With r2SCAN+rVV10, we obtain for one Ar atom in glassy GeSe (at one cell's bottleneck, in a ring of 11 Ge and 5 Se atoms, centred 1.83 Å from the nearest atom of the undisturbed glass, closest contact Ar to Se 3.00 Å, at the transition state) (remark: a learned potential made the glass; the top is approximate, as no saddle converged) a Bader charge of Ar of -0.05 e, a largest displacement of an atom of the glass of 1.41 Å and a strain energy of the glass of 1.12 eV.
With r2SCAN, we obtain for an additional Ar atom in a-TiN (in one cell, at the most stable site, with nearby atoms Ti 2.44, Ti 2.61, Ti 2.64, N 2.69 Å away) (remark: a most stable site has a host atom moved to another place, and a lower one may have been missed; a learned potential made the glass) a Bader charge of Ar of -0.14 e, a rough partial volume of Ar of 7.7 Å³ and a largest displacement of a host atom (one of Ti) of 5.62 Å.
With r2SCAN, we obtain for interstitial Ar (Ar_{i}) diffusion in Pd [Fm-3m, #225] (Ar substituting for Pd and displacing it when at rest, top saddle along the 3D diffusion path, Ar bonded to 6 Pd, host Pd shifted off ideal lattice positions) (remark: run without spin, though r2SCAN would give the crystal moments) a Bader charge of Ar of -0.07 e and a Bader volume of Ar of 12.9 Å³.
With r2SCAN, we obtain for an extra Ar atom in amorphous WSi2 (in one cell, at the highest saddle of the easiest endless path, with nearby atoms W 2.59, Si 2.61, Si 2.62, Si 2.65, Si 2.70, W 3.21, W 3.32 Å away) (remark: a learned potential made the glass) a Bader charge of Ar of -0.19 e, a rough partial volume of Ar of 35.0 Å³ and a largest displacement of a host atom (one of Si) of 1.30 Å.